Simulation summary

lithium interstitial in amorphous Si<sub>4</sub>O<sub>5</sub>N<sub>2</sub>, total cell charge +1, mean over cells of the lowest-energy site by r2SCAN (remark: this method missed its lab check; a learned potential made the glass) → shortest interatomic distance from Li 2.00 Å
lithium interstitial in amorphous Ga<sub>2</sub>O<sub>3</sub>, total cell charge +1, mean over cells of the lowest-energy site by r2SCAN (remark: this method missed its lab check; a learned potential made the glass) → shortest interatomic distance from Li 1.89 Å